Simulation summary

phenacite-type germanium nitride, (0001) slab, thickness t = 4.6 Å / DFT-LDA (remark: doubtful: it includes the strain energy of another functional's geometry) / surface energy 2.46 J/m²
wurtzite zinc selenide [P63mc], (10-10) slab, thickness t = 3.4 Å / GGA-PBEsol / surface energy 0.31 J/m² [expt.: ZnSe (F-43m): surface energy 0.6 J/m² ((110) face, fracture energy, fracture experiments)]
orthorhombic Ga2AsCl [Pmn21], (100) slab, thickness t = 4.0 Å / PET-OMAD-S (machine-learned potential) / surface energy 0.23 J/m²
rhombohedral TaNbFe4Al2 [R-3m], (11-20) slab, thickness t = 6.3 Å / GGA-PBEsol (remark: doubtful: it includes the strain energy of another functional's geometry) / surface energy 2.98 J/m²
HfZrTi2N4 [I4/mmm], (100) surface, 11.0 Å film / GGA-PBE (remark: doubtful: it includes the strain energy of another functional's geometry) / surface energy 1.29 J/m²
ScSnSe2I [I-4m2], (100) surface, 9.0 Å film / PW91 (remark: doubtful: it includes the strain energy of another functional's geometry) / surface energy 0.16 J/m²
cooperite (platinum(II) sulfide), (101) slab, thickness t = 18.3 Å / GGA-PBE / surface energy 0.75 J/m²
orthorhombic Ni3Fe [Pmmn], (100) slab, thickness t = 6.0 Å / PW91 (remark: doubtful: it includes the strain energy of another functional's geometry) / surface energy 2.22 J/m²
cubic strontium disilicide, (001) slab, thickness t = 9.8 Å / revPBE (remark: doubtful: it includes the strain energy of another functional's geometry) / surface energy 0.74 J/m²
beta-Sn [I41/amd], (110) surface, 8.4 Å film / LDA (VWN) (remark: doubtful: it includes the strain energy of another functional's geometry) / surface energy 0.75 J/m² [expt.: Sn (I41/amd): mean surface energy 0.685 J/m² (solid-vapour, at the melting point)]
rhombohedral InGaS3 [R3c], (11-20) slab, thickness t = 12.7 Å / PET-OMat-S (machine-learned potential) (remark: doubtful: the cells may differ in a second way, such as a distortion that only some of them made, so their differences needn't come from the stated change) / surface energy -0.08 J/m²
GaAlO3 [R-3], (0001) surface, 8.8 Å film / PET-MAD-S 1.6+D3(BJ) (machine-learned potential) / surface energy 1.47 J/m²